Task: estimate the ωB97X-D3(BJ) result for the product complex of the gas-phase protolysis Ni(CH2CHCH2)Cp + HCOOH → Ni(HCOO)Cp + CH3CHCH2 (singlet).
Answer: ΔS(298 K, 1 bar) relative to separated reactants -165.5 J/(mol K) and overall charge on the first reactant's atoms by Hirshfeld (stockholder) partitioning 0.34 e

Q: What does RPBE//rev-vdW-DF2 give for the iridium (111) surface with adsorbed CH3 (1.03 nm² cell) (remark: a forced packing, past saturation)?
A: The average E_ads at 11.6 adsorbates/nm², negative for exothermic adsorption is -0.76 eV.